Computed values

r2SCAN run on tetragonal Rh4PtGa5 in P4/mmm, neutral C_i, 40-atom cell finished: electronic DOS in a window of about ±0.4 eV centered on the Fermi energy = 0.320 states/eV per atom
HSE06 run on tetragonal V4Cr3Ga in P4/mmm, neutral Cr_Ga, 32-atom cell finished: electronic DOS in a window of about ±0.4 eV centered on the Fermi energy = 0.694 states/eV per atom
MS1 run on cubic Fe13Ge3 in Pm-3m, Mn_Ge, 1 in 6 finished: electronic DOS in a window of about ±0.4 eV centered on the Fermi energy = 0.764 states/eV per atom, spin polarization P close to the Fermi level = -16.17 %, net spin magnetisation per cell = 56.91 μ_B, largest single-site spin moment (m_max) = 2.501 μ_B
HISS run on cubic ScNbRuRh in F-43m finished: electronic DOS in a window of about ±0.4 eV centered on the Fermi energy = 0.649 states/eV per atom